First-principles data

According to r2SCAN, Ca2CrVO6 (C2/m) has a cell volume per atom of 10.7 Å^3/atom. According to PBEsol, tetragonal ordered Hf$_{0.5}$Ti$_{1.5}$N (P4mm) (+1.5% uniaxial strain along [001]) has a cell volume per atom of 12.9 Å^3/atom. At the r²SCAN+SOC level, orthorhombic ordered Sr$_{2}$InAu$_{3}$Sn$_{1.5}$Ge$_{2.5}$ (Fmm2) (remark: doubtful: it includes the strain energy of another functional's geometry) shows a formation energy of -0.52 eV per atom. According to PBEsol, CaSnO3 (P4/mbm) has a lowest photon energy hν with α ≥ 10 μm⁻¹ of 3.763 eV, a reflectance at 589 nm of 14.29 %, a real refractive index (589 nm) of 2.215, an optical constant k at λ = 589 nm of 0.000, a real refractive index (193 nm) of 2.442 and an optical constant k at λ = 193 nm of 1.190. According to r2SCAN, monoclinic Ta$_{2}$NbMo$_{6}$ (C2/m) has an average DOS within approximately ±0.2 eV of the Fermi level of 0.468 states/eV per atom. According to LDA, Cu2Ge (Pnma) has a formation energy of 0.05 eV per atom. According to rev-vdW-DF2+SOC, hexagonal CeHI$_{2}$ (P6$_{3}$/mmc) has an average DOS within approximately ±0.2 eV of the Fermi level of 1.673 states/eV per atom, a maximum local spin moment of 0.915 μ_B and a largest orbital moment magnitude on any atom of 0.842 μ_B. At the LDA level, tetragonal Rb$_{2}$AgF$_{5}$ (P4/mmm) (-0.5% uniaxial strain along [100]) shows a cell volume per atom of 16.9 Å^3/atom. At the HSE06+BSE level, monoclinic La$_{7}$YO$_{12}$ (Pm) shows a reflectance at 589 nm of 13.39 % and a real refractive index (589 nm) of 2.154. According to revTPSS, TaNb3As4 (Cm) (on the lattice of TaNb3P4) has a theoretical energy band gap of 0.00 eV. According to SOGGA, orthorhombic Pb$_{2}$Si$_{2}$CGe$_{3}$ (Cmm2) (on the lattice of Sn2Si2CGe3) has an average DOS within approximately ±0.2 eV of the Fermi level of 0.301 states/eV per atom. At the WC level, tetragonal Y$_{2}$S$_{2}$Te (I4/mmm) (remark: doubtful: it includes the strain energy of another functional's geometry) shows a formation energy of -1.77 eV per atom. At the HSE06 level, trigonal MgCdZn$_{4}$Se$_{6}$ (P3m1) (-1.5% uniaxial strain along [1-100]) shows a theoretical energy band gap of 1.94 eV. At the r2SCAN level, orthorhombic MoNiAg$_{2}$Al$_{6}$ (Amm2) (-1% uniaxial strain along [100]) shows an average DOS within approximately ±0.2 eV of the Fermi level of 0.289 states/eV per atom, a strain energy per atom of 0.641 meV/atom and a σ (uniaxial, tension positive) of -1.345 GPa. At the PBEsol level, orthorhombic WSnO$_{4}$ (Pnna) (+2.4% shear strain between [010] and [001]) shows an average electron effective mass of 1.64 m_e. At the rev-vdW-DF2 level, monoclinic ordered Hf$_{0.25}$Zr$_{0.5}$Ti$_{0.25}$Te$_{2}$ (P2/m) shows a theoretical energy band gap of 0.00 eV. At the SG4 level, monoclinic Ga$_{2}$SnGeO$_{7}$ (Cm) (on the lattice of In2SnGeO7) (remark: doubtful) shows a hole effective mass (harmonic mean over directions) of 1.735 m_e. At the r2SCAN level, tetragonal NbVO$_{5}$ (P4/nmm) shows a bulk elastic modulus of 98 GPa. According to r2SCAN, orthorhombic Ag$_{2}$CaGeS$_{2}$Se$_{2}$ (Fmm2) has a formation energy of -0.76 eV per atom. At the GFN1-xTB (tight binding) level, monoclinic ordered Sn$_{0.5}$Ge$_{0.5}$Si$_{2}$N$_{4}$ (Pm) shows a hole effective mass (harmonic mean over directions) of 2.423 m_e. According to GFN1-xTB (tight binding), monoclinic ordered Ga$_{0.375}$Al$_{0.625}$As (Cm) (+0.75% uniaxial strain along [001]) has a cell volume per atom of 22.6 Å^3/atom. At the evGW0@r²SCAN level, hexagonal LaSH (P-6m2) (at 12 GPa) shows a theoretical direct band gap of 3.996 eV. Experimentally, ZrS3 (P21/m) has an optical gap of 2.17 eV (monoclinic, single crystal, optical transmission). At the SCAN0 level, ZrS3 (P21/m) shows a theoretical energy band gap of 2.93 eV. At the MACE-MPA-0 (machine-learned potential) level, Pd4Co5Ni (P-6m2) shows a bulk elastic modulus of 178 GPa.